{"formula": "HfTiWPd", "sg": "P4mm", "case": "keeping the HfTiNbPd lattice", "xc": "r2SCAN meta-GGA", "ρ0λ within the basal plane [10⁻¹⁶ Ω m²]": 9.550, "ρ × λ parallel to the c axis [10⁻¹⁶ Ω m²]": 20.84}
{"formula": "Sc3Pt2Ga", "sg": "P4/mmm", "xc": "DFT (PBEsol)", "ρ0λ within the basal plane [10⁻¹⁶ Ω m²]": 10.87, "ρ × λ parallel to the c axis [10⁻¹⁶ Ω m²]": 23.20, "Poisson's ratio (Hill)": 0.328, "isotropic aggregate VP [km s⁻¹]": 4.458, "isotropic aggregate VS [km s⁻¹]": 2.256, "ΘD (elastic) [K]": 289.7}
{"formula": "Au", "sg": "Fm-3m", "case": "-3% uniaxial deformation along [001]", "xc": "WC", "ρ0λ within the basal plane [10⁻¹⁶ Ω m²]": 8.309, "ρ × λ parallel to the c axis [10⁻¹⁶ Ω m²]": 8.594}
{"formula": "SrNi3Si2", "sg": "P6/mmm", "xc": "DFT (PBEsol)", "ρ0λ within the basal plane [10⁻¹⁶ Ω m²]": 11.89, "ρ × λ parallel to the c axis [10⁻¹⁶ Ω m²]": 7.093, "Poisson's ratio (Hill)": 0.289, "isotropic aggregate VP [km s⁻¹]": 5.918, "isotropic aggregate VS [km s⁻¹]": 3.224, "ΘD (elastic) [K]": 439.4}
{"formula": "MoCuAl", "sg": "I4mm", "xc": "r2SCAN meta-GGA", "ρ0λ within the basal plane [10⁻¹⁶ Ω m²]": 9.773, "ρ × λ parallel to the c axis [10⁻¹⁶ Ω m²]": 16.48}
{"formula": "MgScTi2N", "sg": "P4/mmm", "xc": "DFT (PBEsol)", "ρ0λ within the basal plane [10⁻¹⁶ Ω m²]": 14.87, "ρ × λ parallel to the c axis [10⁻¹⁶ Ω m²]": 13.57, "Poisson's ratio (Hill)": 0.216, "isotropic aggregate VP [km s⁻¹]": 8.056, "isotropic aggregate VS [km s⁻¹]": 4.849, "ΘD (elastic) [K]": 642.1}
{"formula": "TiAl2Si", "sg": "I4/mmm", "xc": "r2SCAN meta-GGA", "ρ0λ within the basal plane [10⁻¹⁶ Ω m²]": 15.92, "ρ × λ parallel to the c axis [10⁻¹⁶ Ω m²]": 14.73}
{"formula": "Ag3Cu", "sg": "I4/mmm", "case": "keeping the Pd3Cu lattice", "xc": "DFT (PBEsol)", "ρ0λ within the basal plane [10⁻¹⁶ Ω m²]": 7.907, "ρ × λ parallel to the c axis [10⁻¹⁶ Ω m²]": 7.490}
{"formula": "La2YSnN", "sg": "P4/mmm", "xc": "DFT (PBEsol)", "ρ0λ within the basal plane [10⁻¹⁶ Ω m²]": 15.02, "ρ × λ parallel to the c axis [10⁻¹⁶ Ω m²]": 14.10, "Poisson's ratio (Hill)": 0.259, "isotropic aggregate VP [km s⁻¹]": 4.613, "isotropic aggregate VS [km s⁻¹]": 2.630, "ΘD (elastic) [K]": 300.3}
{"formula": "Hf2InS", "sg": "R3m", "xc": "r2SCAN meta-GGA", "ρ0λ within the basal plane [10⁻¹⁶ Ω m²]": 16.22, "ρ × λ parallel to the c axis [10⁻¹⁶ Ω m²]": 45.01}
{"formula": "AgPt2Ga", "sg": "I4/mmm", "case": "keeping the MgPt2Ga lattice", "xc": "WC", "ρ0λ within the basal plane [10⁻¹⁶ Ω m²]": 13.28, "ρ × λ parallel to the c axis [10⁻¹⁶ Ω m²]": 7.889}
{"formula": "NiAgIn4", "sg": "P4/mmm", "xc": "DFT (PBEsol)", "ρ0λ within the basal plane [10⁻¹⁶ Ω m²]": 10.20, "ρ × λ parallel to the c axis [10⁻¹⁶ Ω m²]": 12.51, "Poisson's ratio (Hill)": 0.335, "isotropic aggregate VP [km s⁻¹]": 3.710, "isotropic aggregate VS [km s⁻¹]": 1.848, "ΘD (elastic) [K]": 223.2}